Ca2YPt4Ge3 [P-4m2] was studied in DFT-r2SCAN, where its reflectance (450 nm) equals 40 %, its reflectance (550 nm) equals 47 %, its reflectance (633 nm) equals 43 % and its reflectance (650 nm) equals 45 %. Within DFT-r2SCAN, Sc4C2AsS [P-6m2] is found to have a reflectance (450 nm) of 43 %, a reflectance (550 nm) of 40 %, a reflectance (633 nm) of 39 % and a reflectance (650 nm) of 39 %. Within DFT-r2SCAN, La₂YAu₂ [P4/mbm] is found to have a reflectance (450 nm) of 55 %, a reflectance (550 nm) of 57 %, a reflectance (633 nm) of 64 % and a reflectance (650 nm) of 65 %. Within r2SCAN+rVV10, SnBi [C2/m] is found to have a reflectance (450 nm) of 85 %, a reflectance (550 nm) of 86 %, a reflectance (633 nm) of 86 % and a reflectance (650 nm) of 86 %.